DFT results

crystal & symmetry & case & functional & result & experiment \\
\hline
P12Zr & Fm-3m, #225 & - & r²SCAN & density 3.025 g/cm³; mean distance to the nearest neighbour 2.230 Å; lattice constant a 10.05 Å; mean distance from the P site to its 5 nearest neighbours 2.423 Å & - \\
CrO3W & R-3c, #167 & - & r²SCAN & energy of formation -1.7 eV per atom & - \\
Pb3O4 (red lead) & Pbam, #55 & -0.5% uniaxial strain along [100] & SOGGA11 & mean electron mass 0.56 electron masses & - \\
NaAlO2 (sodium aluminate) & P6_3/mmc, #194 & on the lattice of AgAlO2 & HSE & mean electron mass 0.43 electron masses & - \\
rock-salt magnesium sulfide & Fm-3m, #225 & - & DFT-LDA & hole mass (harmonic mean over directions) 0.477 m_e & - \\
AlPd2Y & P6_3/mmc, #194 & - & r2SCAN+SOC & energy of formation -1.0 eV per atom & - \\
wurtzite indium nitride & - & - & r²SCAN & bulk modulus 139 GPa & bulk modulus = 125 GPa (wurtzite, X-ray diffraction) \\
Mn2V2W & R-3m, #166 & - & GGA-PBEsol & energy of formation -0.1 eV per atom & - \\